rhombohedral TaNb2C2 [R-3m, #166], (11-20) facet, 7.8 Å slab by HSEsol+SOC → calculated electronic band gap 0.00 eV
Ti6NO [P-31c], (10-11) surface, 8.0 Å film by PBEsol → calculated electronic band gap 0.00 eV
Ti2NbC, (100) film, about 10 Å thick (on the ordered crystal's own axes), with Cr for the outermost Ti by HSE12s → calculated electronic band gap 0.00 eV
orthorhombic MnRhP [Pnma, #62], (010) facet, 7.2 Å slab by HSE06 → calculated electronic band gap 0.00 eV
tetragonal ordered Na2Cd0.5Hg0.5SnSe4 [P-42m, #111] by LDA → calculated electronic band gap 1.08 eV
orthorhombic Pd3Ag2Sn [Cmmm, #65], (010) facet, 12.3 Å slab by vdW-DF → calculated electronic band gap 0.00 eV
hexagonal WNi2 [P6/mmm, #191] by PBEsol → calculated electronic band gap 0.00 eV
monoclinic Sc6Sb5Se [C2/m, #12] by r2SCAN+D3(BJ)-ATM → calculated electronic band gap 0.00 eV
tetragonal CsTlCdTiO4 [I-4, #82] by r2SCAN50+SOC → calculated electronic band gap 6.60 eV
D019 Ti3Sn, (10-10) facet, 10.1 Å slab by HSE06 → calculated electronic band gap 0.00 eV
trigonal Y2CF2 [P-3m1, #164], (11-20) facet, 10.9 Å slab by MS1 → calculated electronic band gap 1.42 eV
rhombohedral Sb2S2Te [R-3m, #166], two-dimensional crystal, 3 ML by HSE06+D3 → calculated electronic band gap 1.37 eV